First-principles data

According to DFT (r2SCAN), wurtzite boron phosphide (P6_3mc, #186) has a mass density of 2.97 g cm⁻³, an energy relative to the most stable decomposition products of 14 meV/atom and an atomization energy per atom of 5.26 eV per atom. When BP (F-43m) is measured, the cohesive energy is 984 kJ/mol (heats of formation). When BP (cubic, F-43m) is measured, the density is 2.97 g/cm³. According to r²SCAN+rVV10, InAsF6 (R-3) has a mass density of 4.37 g cm⁻³, an energy relative to the most stable decomposition products of 284 meV/atom and an atomization energy per atom of 3.63 eV per atom. According to r²SCAN+rVV10, Rb2Ce2S5 (Cmce, #64) has a mass density of 4.29 g cm⁻³, an energy relative to the most stable decomposition products of 34 meV/atom and an atomization energy per atom of 4.75 eV per atom. At the DFT (r2SCAN) level, lanthanum diarsenide (LaAs2) (P2_1/c, #14) shows a mass density of 6.28 g cm⁻³, an energy relative to the most stable decomposition products of -12 meV/atom and an atomization energy per atom of 4.46 eV per atom. Experiment gives LaAs2 (high-temperature LaAs2 type (above 750 C), C2/c) a density of 6.389 g/cm³ (B2/b setting, gamma = 135.16 deg, X-ray diffraction). At the r²SCAN+rVV10 level, CsRb(SH)2 (I4/m) shows a mass density of 3.31 g cm⁻³, an energy relative to the most stable decomposition products of 8 meV/atom and an atomization energy per atom of 3.01 eV per atom. At the r²SCAN+rVV10 level, 1T-tin(IV) selenide (P-3m1, #164) shows a mass density of 5.82 g cm⁻³, an energy relative to the most stable decomposition products of -67 meV/atom and an atomization energy per atom of 3.40 eV per atom. As measured, it has a density of 6.01 g/cm³ (trigonal) and a cohesive energy of 3.03 eV per atom (heats of formation). At the DFT (r2SCAN) level, Ti3InB (Pm-3m) shows a mass density of 5.54 g cm⁻³, an energy relative to the most stable decomposition products of 21 meV/atom, an atomization energy per atom of 5.00 eV per atom and an electronic DOS g(EF) of 0.29 per eV per atom. At the DFT (r2SCAN) level, Mn3PdS6 (R-3, #148) shows a mass density of 4.28 g cm⁻³, an energy relative to the most stable decomposition products of 57 meV/atom, an atomization energy per atom of 3.88 eV per atom and an electronic DOS g(EF) of 0.23 per eV per atom. At the DFT (r2SCAN) level, SrPtZn (Pnma, #62) shows a mass density of 8.86 g cm⁻³, an energy relative to the most stable decomposition products of 7 meV/atom, an atomization energy per atom of 3.75 eV per atom and an electronic DOS g(EF) of 0.30 per eV per atom. According to r²SCAN+rVV10, Y4AuTe3 (Cmmm, #65) has a mass density of 6.82 g cm⁻³, an energy relative to the most stable decomposition products of 31 meV/atom, an atomization energy per atom of 5.00 eV per atom and an electronic DOS g(EF) of 0.62 per eV per atom. At the r²SCAN+U level, CaV3O7 (Pnma) shows a mass density of 3.53 g cm⁻³ and an energy relative to the most stable decomposition products of 1 meV/atom. According to DFT (PBEsol), chromium gallium carbide MAX phase has a mass density of 7.17 g cm⁻³ and an electronic DOS g(EF) of 0.74 per eV per atom. As measured, it has a density of 6.81 g/cm³ (theoretical density from lattice parameters). According to DFT (r2SCAN), TiVW2 (Immm, #71) has a mass density of 12.59 g cm⁻³, an energy relative to the most stable decomposition products of 41 meV/atom, an atomization energy per atom of 6.35 eV per atom and an electronic DOS g(EF) of 0.97 per eV per atom. According to DFT (r2SCAN), La2PtGe (Amm2) has a mass density of 8.56 g cm⁻³, an energy relative to the most stable decomposition products of 29 meV/atom, an atomization energy per atom of 5.45 eV per atom and an electronic DOS g(EF) of 0.38 per eV per atom. According to r²SCAN+rVV10, Ca4MgSn3 (I4/mcm, #140) has a mass density of 3.77 g cm⁻³, an energy relative to the most stable decomposition products of 48 meV/atom, an atomization energy per atom of 3.32 eV per atom and an electronic DOS g(EF) of 0.18 per eV per atom. At the r²SCAN+rVV10 level, Na6Ag7 (R-3m, #166) shows a mass density of 5.30 g cm⁻³, an energy relative to the most stable decomposition products of 23 meV/atom, an atomization energy per atom of 2.24 eV per atom and an electronic DOS g(EF) of 0.29 per eV per atom. At the DFT (r2SCAN) level, La3Cu2Sn7 (Cmmm) shows a mass density of 7.44 g cm⁻³, an energy relative to the most stable decomposition products of 36 meV/atom, an atomization energy per atom of 4.09 eV per atom and an electronic DOS g(EF) of 0.42 per eV per atom. At the DFT (r2SCAN) level, Ba3Cr2Se6 (R-3c) shows a mass density of 5.52 g cm⁻³, an energy relative to the most stable decomposition products of 39 meV/atom and an atomization energy per atom of 4.22 eV per atom. According to r²SCAN+D4, Li2V4O11 (C2/m, #12) has a mass density of 3.47 g cm⁻³ and an energy relative to the most stable decomposition products of 33 meV/atom. At the DFT (r2SCAN) level, Ni14AlSn (P4/mmm) shows a mass density of 8.97 g cm⁻³, an energy relative to the most stable decomposition products of 44 meV/atom, an atomization energy per atom of 4.60 eV per atom and an electronic DOS g(EF) of 1.08 per eV per atom. At the DFT (r2SCAN) level, Y2SnSe (R-3m, #166) shows a mass density of 5.69 g cm⁻³, an energy relative to the most stable decomposition products of 33 meV/atom, an atomization energy per atom of 4.95 eV per atom and an electronic DOS g(EF) of 0.23 per eV per atom. According to DFT (r2SCAN), ScZnGe (P63/mmc) has a mass density of 5.72 g cm⁻³, an energy relative to the most stable decomposition products of -9 meV/atom, an atomization energy per atom of 3.75 eV per atom and an electronic DOS g(EF) of 0.17 per eV per atom. According to revTPSS, LaFeB (P4/nmm, #129) has a mass density of 6.35 g cm⁻³ and an electronic DOS g(EF) of 1.04 per eV per atom. According to DFT (r2SCAN), Sc2HfN3 (Immm, #71) has a mass density of 7.53 g cm⁻³, an energy relative to the most stable decomposition products of -3 meV/atom, an atomization energy per atom of 6.96 eV per atom and an electronic DOS g(EF) of 0.18 per eV per atom.